1. otherwise unpassivated AlN(10-10) surface, reaction Mg(C5H5)2(g) + NH2* → NH(MgC5H5)* + C5H6(g) (exchange with a surface group; the two bonds swap partners) at a surface Al atom, co-adsorbed H on an adjacent N, slab supercell with 1.23 nm² surface area per side: r²SCAN+rVV10 (remark: crowded by its periodic images) Mg-N distance at the transition state (a bond that the reaction forms) 2.04 Å, C-H distance at the transition state (a bond that the reaction forms) 1.15 Å, Mg-C distance at the transition state (a bond that the reaction breaks, shortest of 5) 2.58 Å, Mg-C distance at the transition state (a bond that the reaction breaks, longest of 5) 3.98 Å, N-H distance at the transition state (a bond that the reaction breaks) 2.02 Å, lower bound on the transition state's imaginary frequency 82 cm-1